Simulation summary

formula & symmetry & theory & remark & result \\
\hline
Cl$_6$MgZn$_2$ & C2/m & HSE06+D3(BJ) & - & calculated band gap 5.95 eV \\
CsRbGeF4Br2 & I-4m2 & HSE12s & - & polycrystalline shear wave velocity 1.135 km/s; Debye characteristic temperature from elastic data 125.8 K \\
GePbCSn & P-4m2 & r2SCAN & - & cell volume per atom 23.2 Å³/atom \\
Ca$_2$CdSr & P4mm & TM & - & average DOS within approximately ±0.2 eV of the Fermi level 1.027 states/eV per atom \\
NaPRb$_2$ & P6$_3$/mmc & PET-OMAD-S (machine-learned potential) & - & lowest optical-branch frequency at the BZ center (negative for an imaginary mode) 53.01 cm^-1 \\
Ti2CO & I41/amd & HSE06 & - & bulk modulus K 244 GPa \\
Au$_3$CaLu$_2$ & P4/mmm & rSCAN & - & cell volume per atom 22.3 Å³/atom \\
BiIn$_4$Ni$_4$Sb$_3$ & P$\bar{4}$3m & PBEsol & - & average DOS within approximately ±0.4 eV of the Fermi level 0.428 states/eV per atom \\
Hf2ZrTi3Al6 & C2/m & PET-OMat-S (machine-learned potential) & - & bulk modulus K 106 GPa \\
BiSe2 & P-1 & PBEsol+D3(BJ) & doubtful: it includes the strain energy of another functional's geometry & E$_{form}$ -0.19 eV/atom \\
Ag$_5$Zr & P4/mmm & r2SCAN & doubtful: the k-mesh, or the interpolation on it, may be too coarse & lattice parameter a 2.966 angstrom; unit-cell parameter c 12.33 angstrom \\
Au$_3$Ti$_2$ & P4/nmm & LDA (VWN) & - & calculated band gap 0.00 eV \\